compound; symmetry; functional; r2SCAN Eg w/o SOC [eV]
Ag₂AsOF₅; Imm2, No. 44; r2SCAN meta-GGA; 1.92